Calculated properties

We ran DFT (r2SCAN) on a native O interstitial paired with Ti at the Hf position (Oᵢ–Ti_Hf) in o-hafnia (No. 29) (in its lowest form at each charge) (remark: not checked against measurements) and found that its transition level ε(2+/0) measured from the VBM is 0.22 eV, its pressure coefficient of the (+2/0) transition level relative to the valence band maximum is 3 meV/GPa and its pressure coefficient of the (+2/0) transition level relative to the conduction band, as depth below the CBM is 8 meV/GPa.
We ran DFT (r2SCAN) on atomic Cu incorporated interstitially in silicon-rich a-SiN:H ([H] = 13 at.%) (mean over cells' lowest sites) (remark: not checked against measurements; the glass is a bond-switching model; the guest binds to a flaw of the glass in some cells) and found that its transition level ε(+/-) measured from the VBM is 1.35 eV.